Simulation summary

HoTl3 (Pm-3m), (100) surface, ending in HoTl over 2 Tl and, on the other side, ending in 2 Tl over HoTl
functional: r²SCAN
γ_avg: 0.69 J m-2
mean tensile surface stress τ (in-plane average): 1.7 N/m

Ba4Nb3O12(0001) (P63mc), top layer Ba, then 3 O and Nb
functional: r²SCAN
work function Φ: 5.15 eV

Ba2BiSbO6 (C2/m), point defect V_O, Wyck. 4i, x/a = 0.27, y/b = 0, z/c = 0.21
functional: r2SCAN with HSE06 band edges
emission FWHM at 300 K for electron capture in charge state +1: 0.56 eV

SrNi2Fe(PO4)3(010) (Imma), top layer half a plane of O, then half a plane of SrPO2, half a plane of O and NiO2
functional: r2SCAN+U
energy of occupied surface states above the valence band maximum: 0.57 eV
unoccupied surface-state depth (Ec − Ess): 0.22 eV
isotropic surface stress f (tensile positive): 1.4 N/m

PdAuF4(001) (C2/c), top layer F, then PdF2 and, on the other side, top layer Au, then F
functional: r²SCAN
γ_avg: 0.34 J m-2
mean tensile surface stress τ (in-plane average): 0.8 N/m

MgCoP4O12(11-1) (C2/c), top layer O, then Mg, O, PO2, O, O, P2O (out of P2O2) and O, from the bulk band edges
functional: r2SCAN+U
electron affinity χ: 4.20 eV

D024 TiPd3, dilute limit of Si doping
functional: r²SCAN
remark: it replaces Ti
solution energy at the solubility limit: 0.91 eV
solute-induced volume change: -2.4 Å³ per solute atom

Ba3TeS2 (P-3m1), (10-10) surface, ending in half a plane of BaTe over BaS
functional: r2SCAN+rVV10
surface relaxation Δz of the outer Te atoms (relative to the slab center, outward positive): 0.31 Å
surface relaxation Δz of the outer Ba atoms (relative to the slab center, outward positive): -0.34 Å

LaRh2Si2(001) (I4/mmm), top layer half a plane of La, then Si
functional: r²SCAN
work function Φ: 2.26 eV

Ba2CoAuN (P4/mmm), (100) surface, ending in half a plane of BaAu over BaCoN
functional: r²SCAN
isotropic surface stress f (tensile positive): 0.8 N/m

La5Si3(001) (I4/mcm), top layer half a plane of Si, then 2 La
functional: r²SCAN
isotropic surface stress f (tensile positive): 0.5 N/m

Zr2N2Se (P63/mmc), point defect As_Se
functional: r2SCAN with HSE06 band edges
unpaired electron count at charge +1: 0.00
unpaired electron count at charge 0: 1
unpaired electron count at charge -1: 0.00

zinc-blende ZnS (F-43m), Ag on Zn's site next to Al on Zn's site
functional: HSE
binding energy ((Ag_Zn-Al_Zn)[+1] formed from Ag_Zn[0] + Al_Zn[+1], positive if bound): 0.15 eV
binding energy ((Ag_Zn-Al_Zn)[0] formed from Ag_Zn[-1] + Al_Zn[+1], positive if bound): 0.50 eV

perovskite YScO3, point defect V_Y
functional: r2SCAN with HSE06 band edges
unpaired electron count at charge +3: 0.00
unpaired electron count at charge +1: 0.00
unpaired electron count at charge -1: 0.00
unpaired electron count at charge -2: 1
unpaired electron count at charge -3: 0.00

Y3VO6 (R-3), (11-20) surface, ending in O over 2 Y and, on the other side, ending in O over Y and O
functional: r2SCAN+U
γ_avg: 1.44 J m-2
energy of occupied surface states above the valence band maximum: 0.97 eV
mean tensile surface stress τ (in-plane average): 1.0 N/m

Ca9CdO10 (C2/m), point defect In_Cd, growth conditions most conducive to defect formation
functional: r2SCAN with HSE06 band edges
defect formation energy at mid-gap: -0.02 eV